Simulation summary

According to r²SCAN+rVV10, Cs₂PdAs₂ (Cmcm, #63) has a bulk modulus of 23 GPa.